Within HISS, tetragonal V<sub>3</sub>In (space group No. 123) is found to have a volume of 14.8 Å³/atom. Within r2SCAN+rVV10, rhombohedral Co<sub>3</sub>AgPd<sub>2</sub>Sb<sub>6</sub> (space group No. 148) is found to have a theoretical band gap of 0.00 eV. Within r2SCAN+rVV10, Pb2CGe (space group R3m) (+1.5% uniaxial strain along [0001], other dimensions held) is found to have a density of states within about 0.2 eV of the Fermi level of 0.241 states/eV per atom and a mean Fermi velocity of 5.791 10⁵ m/s. Within GGA-PBEsol, tetragonal Co<sub>2</sub>Pd<sub>5</sub>Cu (space group No. 139) is found to have a net magnetic moment of 0.69 μB/atom. Within GGA-PBEsol, trigonal Hf<sub>3</sub>Pt<sub>2</sub>NiSi<sub>3</sub> (space group No. 156) is found to have a formation energy of -0.97 eV/atom. Within PBEsol+DMFT, monoclinic Ni<sub>2</sub>GaS<sub>3</sub> (space group No. 8) (Imm2 order) is found to have a largest lasting moment of a d shell in the paramagnet of 0.340 μB, a largest instantaneous moment of a d shell of 1.090 μB and a mass enhancement of the quasiparticles of 1.822. Within r²SCAN, monoclinic Ca<sub>2</sub>CuWO<sub>6</sub> (space group No. 12) (on the lattice of Sr2CuWO6) is found to have a net magnetic moment of 0.10 μB/atom. trigonal Cu<sub>2</sub>Au<sub>2</sub>Sn (space group No. 156) was studied in PET-MAD-S 1.6 (machine-learned potential), where its formation energy equals 0.00 eV/atom. monoclinic TlInCl<sub>6</sub> (space group No. 5) (-3.6% biaxial strain in the (001) plane) was studied in HSE06+D3, where its theoretical smallest direct gap equals 3.946 eV, its energy relative to the unstrained cell equals 13.10 meV/atom and its mean in-plane stress, positive in tension equals -2.096 GPa. orthorhombic FeCo<sub>2</sub>Pt<sub>5</sub> (space group No. 65) was studied in EAM (force field), where its lowest optical phonon at the zone centre (negative if imaginary) equals 61.43 cm⁻¹. tetragonal FrRb<sub>2</sub>VTe<sub>4</sub> (space group No. 121) (on the lattice of FrRb2TaTe4) was studied in DSH, where its theoretical smallest direct gap equals 2.581 eV. TaAu3 (space group Pmmn) was studied in GGA-PBEsol, where its elastic Debye temperature equals 247.6 K.